Calculated properties

| Crystal | Space group | Case | Theory | Remark | Result |
|---|---|---|---|---|---|
| β-silicon nitride | P63/m | rhodium interstitial defect, charge 0, spin 1/2, about C1 symmetry, nucleus: N with 3 Si at 1.75 Å, 2.58 Å from the atom with the most spin | DD-PBE0 on HSE06 geometries | - | ¹⁴N Fermi contact hyperfine constant 7.31 MHz; nitrogen-14 anisotropic hyperfine parameter (A∥ − a)/2 1.51 MHz; ¹⁴N nuclear quadrupole coupling constant -1.63 MHz; Voronoi atomic spin population ρ 0.029 electrons |
| single Cl atom on NiAl(110) (Al/Ni termination) with 3.2 preadsorbed CH3CH(CH2)CH3 per nm² | - | slab cell with a surface area of 0.94 nm² | rev-vdW-DF2 | - | smallest bond length between Cl of the adsorbate and Al of the surface 2.31 Å; smallest bond length between Cl of the adsorbate and Ni of the surface 2.52 Å |
| ordered Hf0.5Zr0.5O2 | Pc | complex formed by lanthanum at the zirconium position and tantalum at the hafnium position, polar orthorhombic phase, Hf and Zr in alternate (001) planes, charge +1, spin 1/2, about C1 symmetry, nucleus: Hf with 7 O at 2.01 to 2.33 Å, 2.08 Å from the atom with the most spin | DFT-HSE06 | a lower, rearranged state exists; the isotropic part lacks core polarization | isotropic hyperfine coupling constant of ¹⁷⁷Hf -24.8 MHz; ¹⁷⁷Hf dipolar HFC A_dip (A∥ = A_iso + 2A_dip) -1.03 MHz |
| the gas-phase dissociative electron attachment e⁻ + MgH(NiPr2) → MgH + NiPr2⁻ | - | - | r2SCAN-D4//ωB97X-D3(BJ) | not checked against measurements | thermodynamic threshold energy at 0 K 2.18 eV |
| solid Ni(C9H21Si2)2 (C9H21Si2 has SMILES C[Si](C)(C)C=C[CH-][Si](C)(C)C) | - | molecular crystal, space group P-1 | rev-vdW-DF2 | this method missed its lab check on differences between like compounds; this functional's sublimation energies depend on the pseudopotentials | static sublimation energy without vibrational contributions 127.0 kJ/mol; enthalpy of sublimation at 298 K 123.9 kJ/mol; E(unrelaxed isolated molecule) − E(crystal per molecule) 132.1 kJ/mol; negative of the intramolecular strain energy in the crystal -5.1 kJ/mol |
| monoclinic zirconium oxide | - | complex formed by hafnium at the zirconium position and nitrogen at the oxygen position, charge 0, spin 1/2, on the O site with 3 Zr at a mean 2.09 Å, about C1 symmetry, nucleus: O with 1 Hf at 2.04 Å and 2 Zr at 2.08 to 2.16 Å, 2.82 Å from the atom with the most spin | r2SCAN on HSE06 geometries | this charge is never the stable one; in a test radical the isotropic part was over 25% off the all-electron value | isotropic hyperfine interaction with the oxygen-17 nucleus -10.6 MHz; ¹⁷O anisotropic hfi parameter (A∥ − a)/2 -5.77 MHz |
| hydroxylated cubic bixbyite Y2O3(111) (3.1 bridging OH/nm²) | - | surface O atom (bonded to H and 2 Y; donating an H bond to O; 0.1 Å above the adsorbate-free surface's top heavy atom) beside reacted acetylacetone (enol) (split into C5H7O2 (on Y) and H (on O)), adsorbed at a surface density of 0.52 × 10¹⁴ per cm² | r2SCAN ΔSCF on r2SCAN+rVV10 geometries | its lab check passed, but had no case like this; other products may be lower | binding energy E_b of the oxygen 1s level with respect to the vacuum level of the surface without adsorbates (calibrated to one measured line) 534.44 eV; O 1s BE shift from the substrate signal 1.55 eV; initial-state contribution to the O 1s core-level shift relative to the substrate peak 0.44 eV; final-state (screening) contribution to the O 1s binding energy shift from the substrate line 1.11 eV |
| (111) face of bare iridium | - | ordered monolayer of the carboxylic acid C8H8O2 (R-COOH → RCOO* + ½ H2, R = benzyl), molecules packed at 3.93 per nm², 2 to a cell | r2SCAN+rVV10 on rev-vdW-DF2 geometries | not checked against measurements | WF of the uncoated surface 5.64 eV |
| Hf migration along the Ti-terminated Cu(111)/TiN(111) coincidence interface | - | near-coincidence 4:3 cell, rotated through 30°, TiN layer under -2.4% and -2.4% in-plane strain | RPBE | the same calculation in r2SCAN missed its lab check; an idealized interface; may depend on the cell's width | activation energy in the easiest direction minus the bulk value -0.34 eV; difference between grain-boundary and bulk activation energies plus segregation energy (lowest-barrier direction) -0.47 eV |
| amorphous In-Ga-Zn-O (In:Ga:Zn = 1:3:6) | - | Zn atom (bonded to 4 O at 1.90 to 2.06 Å), quenched structure 7, no defects | LAK on r2SCAN geometries | such values missed their lab check; a learned potential made the glass | C_Q(⁶⁷Zn) 25.3 MHz |
| 6-atom Re nucleus on a Pt(111) substrate | - | unreacted adsorbed state | RPBE | the same calculation in r2SCAN+rVV10 missed its lab check | heaped or upright minus flat-lying energy difference 0.23 eV |
| amorphous In-Ga-Zn-O (In:Ga:Zn = 2:3:1) | - | O atom (bonded to 2 In and 1 Ga; 2.83 Å from the defect) at an O vacancy with one H 3.9 Å away (charge -1; as H on metal; the missing O was bonded to 1 In, 2 Ga and 1 Zn; the metals nearest to the vacant site are Zn at 1.5 Å, Ga at 1.8 Å, Ga at 2.1 Å, Zn at 2.6 Å and In at 3.6 Å) | DFT-r2SCAN | not checked against measurements; a learned potential made the glass; metals trap two of the electrons, and in HSE06 such forms are almost never as stable as charge +1; without the cell's charged background, about 0.2 eV higher per unit of positive charge; with the core hole its sign may differ | initial-state contribution to the O 1s binding energy shift from the average over O atoms in the defect-free film -0.25 eV; O 1s binding energy shift in the initial-state approximation, relative to the same atom without the defect 0.02 eV |
| ferroelectric orthorhombic (Pca2_1) Hf0.5Zr0.5O2(001) sandwiched between RuAl(110) electrodes under short-circuit conditions | - | 8 cation planes thick, ordered alloy, CsCl-type RuAl strained to fit the film, abrupt single-domain model, polarization counted from cubic fluorite, with 1/2 O removed for each outermost cation at its top interface, polarized away from the top interface | TASK on r2SCAN+rVV10 geometries | not checked against measurements | top-interface n-type SBH change from its stoichiometric value -0.22 eV |
| surface reaction SiH2Cl2(ad) → SiH2Cl(ad) + Cl(ad) on the Si termination of C54-TiSi2(111) in the presence of 5.9 preadsorbed I atoms per nm² | - | slab cell with a surface area of 1.36 nm² | harmonic transition-state theory on r2SCAN+rVV10//rev-vdW-DF2 | the same calculation in rev-vdW-DF2 missed its lab check on clean surfaces' barriers; the surface itself rearranges; the layer has a lower arrangement that the search missed; counts from the reactant's rearranged layer; the saddle is mainly another motion than the bond's breaking | log₁₀(k_−1/s⁻¹), reverse step, per site with θ = 1 for each reacting adsorbate, T = 300 °C 2.8 |
| reaction SiCl4* → SiCl3* + Cl* on Si-terminated NiSi2(111) precovered with 3.5 CH3 per nm² | - | slab cell with a surface area of 1.15 nm² | harmonic transition-state theory on r2SCAN+rVV10//rev-vdW-DF2 | the same calculation in rev-vdW-DF2 missed its lab check on clean surfaces' barriers; the saddle is mainly another motion than the bond's breaking | lg(k_fwd/s⁻¹) at 200 °C 0.6; lg(k_fwd/s⁻¹) at 300 °C 2.6; lg(k_fwd/s⁻¹) at 400 °C 4.1; log₁₀(k_−1/s⁻¹), reverse step, per site with θ = 1 for each reacting adsorbate, T = 300 °C -4.9; log10 of the unblocked reaction probability per gas-surface encounter at 300 °C (no blocking by the layer) -9.7 |
| clean (110) surface of tungsten | - | Cl atom (in Cl4W; bonded to W, and to W of the surface; one of 3 alike) of reacted WCl6 (split into Cl4W (on W) and 2 × Cl (on W)), adsorbed at a surface density of 0.88 × 10¹⁴ per cm² | r2SCAN ΔSCF on r2SCAN+rVV10 geometries | not checked against measurements; other products may be lower | Cl 2p3/2 BE shift (after adding the work function of the surface without adsorbates, reference: Cl attached to W in WCl6 vapor) -1.76 eV; Cl 2p3/2 BE shift, initial-state part (adsorbate-free surface WF added, reference: Cl bonded to W in gas-phase WCl6) 0.26 eV; Cl 2p3/2 BE shift due to final-state effects, referenced to Cl bound to W in WCl6 vapor (WF of the adsorbate-free surface added to the BE) -2.02 eV |
| diamond cubic Si | Fd-3m | Au on Si's site next to interstitial vanadium (V, which isn't a vacancy), net spin 2 μB at charge 0 and 3 μB at charge -1 | DFT-HSE06 | such values missed their lab check | structural relaxation energy of the q = 0 state from the atomic positions of the q = -1 state 0.09 eV; Huang–Rhys factor on the q = 0 potential energy surface, starting from the q = -1 structure 4.7; effective vibrational quantum ħΩ at charge 0 along the generalized coordinate Q between charge states 0 and -1 20 meV; structural relaxation energy of the q = -1 state from the atomic positions of the q = 0 state 0.12 eV; Huang–Rhys factor on the q = -1 potential energy surface, starting from the q = 0 structure 5.4; effective vibrational quantum ħΩ at charge -1 along the generalized coordinate Q between charge states 0 and -1 22 meV |
| a free-standing (100) film of 8 cation layers cut from rock salt (Fm-3m) AlN | - | 2×2 cell, with 3 H2O taken up on each face per 32 Å² cell | PBEsol on r2SCAN+rVV10 geometries | not checked against measurements | parent-phase energy above bulk wurtzite (P63mc) 207.2 meV per cation |
| N substituting for O near the interface of Al2O3 on Al0.25Ga0.75N(0001) | - | 4.5 Å inside the a-Al2O3 layer, measured from interface 2 with the N-face (000-1) of Al0.25Ga0.75N, site bonded to 3 Al atoms | DFT-r2SCAN | one site in one model; the same calculation in HSE06 missed its lab check | ε(+1/0) − E_VBM, Al0.25Ga0.75N 0.57 eV; ε(0/-1) − E_VBM, Al0.25Ga0.75N 1.36 eV |
| amorphous InGaO_x (In/Ga = 1/1) | - | O atom (bonded to 2 In and 1 Ga; 3.88 Å from the defect) at interstitial H (charge +1; as a hydroxyl; nearest metals In at 2.5 Å, Ga at 2.7 Å, In at 2.7 Å, In at 2.8 Å and Ga at 2.9 Å) | HSE06 on r2SCAN geometries | such values missed their lab check; a learned potential made the glass | ¹⁷O QCC (C_Q) 4.60 MHz |
| amorphous InGaO_x (In/Ga = 1/5) | - | Ga atom (with a share of the trapped electrons; neighbours O at 1.95, 2.04 and 2.15 Å; nearest metal Ga at 2.50 Å; 1.75 Å from the defect) at an O vacancy holding one H (charge -1; as H on metal; the missing O was bonded to 3 Ga; nearest metals Ga at 1.8 Å, Ga at 1.8 Å, Ga at 2.0 Å, Ga at 3.3 Å and Ga at 3.6 Å) | HSE06 on r2SCAN geometries | such values missed their lab check; a learned potential made the glass; metals trap two of the electrons, and in HSE06 such forms are almost never as stable as charge +1 | gallium-71 quadrupolar coupling C_Q -26.2 MHz; quadrupolar asymmetry parameter η_Q 0.51 |
| free-standing 1T-HfSe2 monolayer with As at the Se site | - | - | DFT-HSE06 | depends on the cell's size; one charge is never the lowest in HSE06 (negative U); such values missed their lab check | (0/1+) defect level above the top of the valence band 0.33 eV; (0/1+) defect level below the bottom of the conduction band 1.03 eV; charge-state transition energy E(+1/0) on the absolute vacuum scale -5.81 eV |
| S diffusion along the Σ13 (431)[-111] symmetric tilt grain boundary in fcc Cu | - | - | DFT-PBEsol | the same calculation in r2SCAN missed its lab check | E(substitutional S) − E(most stable S state there) 0.00 eV; excess energy of the S_Cu–V_Cu defect complex over the most favorable S state there 0.18 eV; relative energy of the S interstitial or interstitialcy, referenced to the most stable S state there 0.27 eV |
| InSb (F-43m) with Mg on 3.12% of the In sites (4.5×10²⁰ cm⁻³) | - | periodic array of neutral dopants, at the undoped r2SCAN+rVV10 lattice, no spin-orbit coupling | TASK on r2SCAN geometries | not checked against measurements | hole–dopant scattering potential (rms matrix element × cell volume) for states 0.48 Å⁻¹ apart and 0.25 eV from the band edge 19 eV Å³ |
| tetragonal rutile stannic oxide | - | vanadium interstitial migration, path: the lowest for long-range travel along one line, charge +4 | DFT-HSE06 | the supercell may bias an open shell's anisotropy; not checked against measurements | biaxial strain sensitivity of the activation energy for migration, (001) plane, tension positive -67 meV/%; strain coefficient of the migration energy under uniaxial tension along [100] -14 meV/% |
| amorphous GaZnO_x (Ga/Zn = 1/1) | - | Ga atom (with a share of the trapped electrons; neighbours O at 1.85, 1.96 and 2.06 Å; nearest metal Ga at 2.49 Å; 1.22 Å from the defect) at an O vacancy (charge 0; the missing O was bonded to 2 Ga and 2 Zn; nearest metals Ga at 1.2 Å, Ga at 1.6 Å, Zn at 2.4 Å, Zn at 2.4 Å and Zn at 3.4 Å) | DFT-r2SCAN | such values missed their lab check; a learned potential made the glass; the sign means little, as η is near 1 | gallium-71 quadrupolar coupling C_Q 23.7 MHz; quadrupolar asymmetry parameter η_Q 0.97 |
| vapor-phase conversion of Si(CH3)3(OCH3) and Al(CH3)3 into Si(CH3)4 and Al(CH3O)(CH3)2 by exchange of ligands | - | - | PBE0-D3(BJ)//ωB97X-D3(BJ) | not checked against measurements | Δ_rH(298 K) -38.3 kJ/mol |
| the aqueous cleavage of the Ge-Ge bond of GeH2-Ge on an edge of a ten-atom cage cut from germanium and capped with H, as on a (100) face (a cluster model of germanium) by HF | - | 3 further explicit waters, etchant at 1 mol/L, direct path with no adduct | r2SCAN-D4/SMD//B3LYP-D4 | this method missed its lab check; the change with temperature is unreliable; ωB97M-V's barriers for Ge and SiGe are far above those from measured etch rates | log₁₀(k_TST/s⁻¹) per bond (80 °C, [etchant] = 1 M) -11.5 |
| amorphous In-Ga-Zn-O (In:Ga:Zn = 1:2:1) | - | Zn atom (bonded to 4 O; 2.31 Å from the defect) at interstitial H (charge +1; as a hydroxyl; nearest metals Zn at 2.3 Å, In at 2.4 Å, Ga at 2.6 Å, In at 2.6 Å and Ga at 2.8 Å) | DFT-r2SCAN | not checked against measurements; a learned potential made the glass; without the cell's charged background, about 0.2 eV higher per unit of positive charge; with the core hole its sign may differ | initial-state contribution to the Zn 1s binding energy shift from the average over Zn atoms in the defect-free film -0.10 eV; Zn 1s binding energy shift in the initial-state approximation, relative to the same atom without the defect 0.36 eV |
| [Ba(C2H4O7P2)(H2O)4]2- (solvent: water) | - | distorted capped trigonal prismatic, singlet, ligand bound by 3 phosphoryl O, protonated at alcohol O; ligand, in any protonation state: 1-hydroxyethane-1,1-diphosphonate | ωB97M-V/SMD//B3LYP-D4 with no outer waters | - | minimum Wiberg bond index between Ba and the ligand's phosphoryl O 0.04; highest Wiberg bond order from Ba to the ligand's phosphoryl O 0.06; minimum Ba–water Wiberg bond order 0.03; largest Ba–O(water) Wiberg bond index 0.04 |
| tetragonal SrTiO3(001) (SrO termination), clean at the outset, after O→Cl exchange of 0.8 O per nm² with 2 Cl per O removed | - | 1.21 nm² slab cell | r2SCAN+rVV10 | - | mean Bader atomic charge of added Cl coordinated to 4 Sr and 1 Ti -0.84 e; mean Ti–Cl bond length for added Cl bonded to 4 Sr and 1 Ti 3.086 Å; mean Sr–Cl bond length for added Cl bonded to 4 Sr and 1 Ti 3.099 Å |
| Si0.5Ge0.5(100)-2×1 with one H saturating the dangling bond of each dimer atom | - | etch step (*Si)Ge(OH)3 + H2O(g) + H2O(g) → *SiH + Ge(OH)4(g) + H2O(g) (H2O breaking the last Ge-Si back bond, with a second H2O as the proton's relay; once the site has reacted with 2 H2O), surface Ge with pre-reaction bonds to O of 1.78, 1.79 and 1.80 Å and to Si of 2.40 Å, of which the 2.40 Å one breaks, lateral cell area 1.22 nm² | RPBE//r2SCAN+rVV10 | r2SCAN+rVV10 missed its lab check on barriers; one random arrangement of the alloy; the relay never takes the proton | E_act (adsorbed reactants → TS) 2.13 eV; energy of the transition state with respect to the infinitely separated reactants 1.67 eV |